DFT results

Within LAK on r²SCAN geometries, an O atom (bonded to 1 In and 2 Zn; 3.50 Å from the defect) at interstitial H (charge -1; as H on metal; nearest metals Zn at 1.6 Å, Zn at 1.7 Å, Zn at 2.5 Å, Zn at 2.9 Å and Zn at 3.1 Å) in a-InGaZnO4 at a low density of 5.53 g/cm³ (remark: such values missed their lab check; a learned potential made the glass; usually not the lowest form at this charge; includes a lasting rearrangement of the glass) is found to have a NQCC C_Q for ¹⁷O of 4.45 MHz.